We ran DFT (PBEsol) on In4GaP2Sb3 in R3m (+1% biaxial strain in the (0001) plane) and found that its lowest optical-branch frequency at the BZ center (negative for an imaginary mode) is 26.97 cm^-1.
We ran r2SCAN meta-GGA on BeZn5SSe5 in Pm (at 1.5 GPa) and found that its lowest optical-branch frequency at the BZ center (negative for an imaginary mode) is 50.53 cm^-1, its one-third of the trace of the high-frequency dielectric tensor is 6.097 and its n_avg (long-wavelength limit, mean over directions) is 2.469.
When Sc2HfS4 in Cmmm is calculated with r2SCAN meta-GGA, the lowest optical-branch frequency at the BZ center (negative for an imaginary mode) is 102.7 cm^-1.
We ran r2SCAN meta-GGA on HgZnSeS in Cc (-1.2% uniaxial strain along [010]) and found that its lowest optical-branch frequency at the BZ center (negative for an imaginary mode) is 31.73 cm^-1.
When KVOBr3Cl in P1 is calculated with rVV10, the lowest optical-branch frequency at the BZ center (negative for an imaginary mode) is 62.08 cm^-1.
When Pt3SeS3Te2 in P3m1 is calculated with r2SCAN+D3(BJ), the lowest optical-branch frequency at the BZ center (negative for an imaginary mode) is 31.69 cm^-1.
We ran DFT (PBEsol) on NbRh7 in Fm-3m and found that its lowest optical-branch frequency at the BZ center (negative for an imaginary mode) is 117.6 cm^-1, its dimensionless electron–phonon coupling λ_el-ph is 0.404 and its electron mean free path λ (300 K) is 7.036 nm.
As measured, unstrained PbTiO3 (P4mm) has an electronic permittivity of 7 (300 K). As measured, unstrained PbTiO3 (tetragonal, P4mm) has a refractive index of 2.75 (at 589 nm). We ran DFT (PBEsol) on PbTiO3 (lead titanate) in P2_1/m (+3% biaxial strain in the (100) plane) and found that its lowest optical-branch frequency at the BZ center (negative for an imaginary mode) is 39.88 cm^-1, its one-third of the trace of the high-frequency dielectric tensor is 5.285 and its n_avg (long-wavelength limit, mean over directions) is 2.299.
We ran DFT (PBEsol) on ScIn3AlN5 in R3m (+1% uniaxial strain along [1-100]) and found that its lowest optical-branch frequency at the BZ center (negative for an imaginary mode) is 53.38 cm^-1.
We ran SOGGA on Ru in R-3m and found that its lowest optical-branch frequency at the BZ center (negative for an imaginary mode) is 138.1 cm^-1.
We ran SOGGA11 on BaHfP2O8 in P-3m1 and found that its lowest optical-branch frequency at the BZ center (negative for an imaginary mode) is -57.58 cm^-1, its one-third of the trace of the high-frequency dielectric tensor is 2.642, its n_avg (long-wavelength limit, mean over directions) is 1.625 and its n_e − n_o is -0.027.
When δ-Pd2Al3 (at 4.5 GPa) is calculated with HSE06 hybrid DFT, the lowest optical-branch frequency at the BZ center (negative for an imaginary mode) is 157.7 cm^-1.
We ran rVV10 on InGa5Te3Se3 in Cm (-2% uniaxial strain along [010]) and found that its lowest optical-branch frequency at the BZ center (negative for an imaginary mode) is 40.45 cm^-1.
We ran DFT (PBEsol) on SrCaCdAsSb in Cmc21 (-1% uniaxial strain along [100]) and found that its lowest optical-branch frequency at the BZ center (negative for an imaginary mode) is 49.39 cm^-1.
We ran DFT (PBEsol) on A-type lanthanum oxide (+2.4% shear strain between [0001] and [11-20]) and found that its lowest optical-branch frequency at the BZ center (negative for an imaginary mode) is 103.7 cm^-1, its Tr(κ_L)/3 at 300 K is 3.645 W/mK, its basal-plane (⊥ c) lattice thermal conductivity at T = 300 K is 3.765 W/mK, its κ_L,c(300 K) is 3.405 W/mK and its directionally averaged lattice thermal conductivity at 300 K without isotope scattering is 3.646 W/mK.
When CaVZnF6 in P312 (+3.6% biaxial strain in the (0001) plane, other dimensions held) is calculated with CAM-B3LYP, the lowest optical-branch frequency at the BZ center (negative for an imaginary mode) is 130.3 cm^-1.
We ran DFT (PBEsol) on Na2MnSnI6 in R3 and found that its lowest optical-branch frequency at the BZ center (negative for an imaginary mode) is 35.83 cm^-1.
When Ga2Al3N5 in I4/mmm (+3.6% shear strain between [110] and [001]) is calculated with r2SCAN meta-GGA, the lowest optical-branch frequency at the BZ center (negative for an imaginary mode) is 146.1 cm^-1, the Tr(κ_L)/3 at 300 K is 23.32 W/mK, the basal-plane (⊥ c) lattice thermal conductivity at T = 300 K is 25.91 W/mK and the directionally averaged lattice thermal conductivity at 300 K without isotope scattering is 23.47 W/mK.
We ran DFT (PBEsol) on TlSbTeO6 in P312 (+2% biaxial strain in the (0001) plane, other dimensions held) and found that its lowest optical-branch frequency at the BZ center (negative for an imaginary mode) is 40.28 cm^-1, its one-third of the trace of the high-frequency dielectric tensor is 3.980, its n_avg (long-wavelength limit, mean over directions) is 1.995 and its n_e − n_o is -0.101.
When Al4As3Sb in Pmm2 is calculated with PET-OMAD-S+D3(BJ) (machine-learned potential), the lowest optical-branch frequency at the BZ center (negative for an imaginary mode) is 62.47 cm^-1, the Tr(κ_L)/3 at 300 K is 33.30 W/mK and the directionally averaged lattice thermal conductivity at 300 K without isotope scattering is 33.64 W/mK.
We ran DFT (PBEsol) on Ag2PtF6 in R-3 (+2.25% shear strain between [1-100] and [0001]) and found that its lowest optical-branch frequency at the BZ center (negative for an imaginary mode) is 32.32 cm^-1, its one-third of the trace of the high-frequency dielectric tensor is 3.363 and its n_avg (long-wavelength limit, mean over directions) is 1.834.
When MgLaScCd in F-43m (-1% uniaxial strain along [100]) is calculated with r2SCAN meta-GGA, the lowest optical-branch frequency at the BZ center (negative for an imaginary mode) is 96.42 cm^-1.
When BeCu2BrCl3 in Cm (-2.4% biaxial strain in the (010) plane) is calculated with GFN1-xTB (tight binding), the lowest optical-branch frequency at the BZ center (negative for an imaginary mode) is 63.75 cm^-1.
When Ta8Ni3C in P422 (on the lattice of Ta8Si3C) is calculated with DFT (PBEsol), the lowest optical-branch frequency at the BZ center (negative for an imaginary mode) is -196.2 cm^-1.